Simulation summary

AgBiOTe (P4/nmm) (shear strain of +0.75% between the [001] and [110] directions) was studied in SevenNet-l3i5 (machine-learned potential), where its E_strain equals 0.056 meV per atom and its shear stress σ_s equals 0.107 GPa.
Within r2SCAN, ordered PbSe₀.₅Te₀.₅ (P4/nmm) (+1.6% equibiaxial strain in (001)) is found to have an E_strain of 6.191 meV per atom and an average in-plane stress (tensile positive) of 1.837 GPa.
Within CHGNet 0.3.0 (machine-learned potential), Br₂I₂In₂Pb (C2/m) (+0.8% equibiaxial strain in (100)) is found to have an E_strain of 0.164 meV per atom and an average in-plane stress (tensile positive) of 0.083 GPa.
Co₈Pd (I4/mmm) (+1% equibiaxial strain in (001)) was studied in MEAM (force field), where its E_strain equals 2.607 meV per atom and its average in-plane stress (tensile positive) equals 3.519 GPa.
Cu₂S₂Se₂SiZn (Fmm2) (ε_biax = -3% in the (001) plane, all other strains zero) was studied in BLYP, where its E_strain equals 17.35 meV per atom and its average in-plane stress (tensile positive) equals -4.512 GPa.
BrCl₃Cs₂I₂Sn (Fmm2) (+1% equibiaxial strain in (100)) was studied in PBEsol, where its E_strain equals 0.287 meV per atom and its average in-plane stress (tensile positive) equals 0.125 GPa.
Within r2SCAN, Cu₂Hf (P6/mmm) (ε_biax = +2.25% in the (0001) plane, all other strains zero) (remark: doubtful) is found to have an E_strain of 16.28 meV per atom.
Within PBEsol+D3, Cd₂S₅SeZn₄ (P1) (uniaxial strain ∥ [001]: +1%) is found to have an E_strain of 0.453 meV per atom and a uniaxial tensile stress (negative in compression) of 0.711 GPa.
Zn4InGaO7 (P63/mmc) (+2.4% biaxial strain in the (0001) plane, other dimensions held) was studied in PBEsol, where its E_strain equals 14.26 meV per atom and its average in-plane stress (tensile positive) equals 7.639 GPa.
Within r2SCAN, RbMgTlF4 (I4mm) (+2.4% biaxial strain in the (001) plane) is found to have an E_strain of 5.547 meV per atom and an average in-plane stress (tensile positive) of 2.165 GPa.
Within LDA, AuCaSbSr (F4̄3m) (uniaxial strain ∥ [100]: -0.75%) is found to have an E_strain of 0.304 meV per atom and a uniaxial tensile stress (negative in compression) of -0.465 GPa.
Within r2SCAN+D3(BJ), S₂Se₄Sn₂Zr (P3m1) (uniaxial strain ∥ [0001]: -1.2%) is found to have an E_strain of 0.361 meV per atom and a uniaxial tensile stress (negative in compression) of -0.388 GPa.
AuH₅Rb₂ (I4mm) (ε_biax = +3.6% in the (001) plane, all other strains zero) was studied in PET-MAD-S 1.6+D3(BJ) (machine-learned potential), where its E_strain equals 4.337 meV per atom and its average in-plane stress (tensile positive) equals 1.008 GPa.
2H-S₂W (P6₃/mmc) (shear strain of +1.12% between the [112̄0] and [0001] directions) was studied in rev-vdW-DF2, where its E_strain equals 0.116 meV per atom and its shear stress σ_s equals 0.183 GPa.
ClSbSr₄Te₂ (I4/mmm) (+1.2% equibiaxial strain in (100)) was studied in TM, where its E_strain equals 2.413 meV per atom and its average in-plane stress (tensile positive) equals 0.945 GPa.
GeSi7 (P-4m2) (+4.5% biaxial strain in the (001) plane) was studied in GFN1-xTB (tight binding), where its E_strain equals 32.11 meV per atom and its average in-plane stress (tensile positive) equals 4.797 GPa.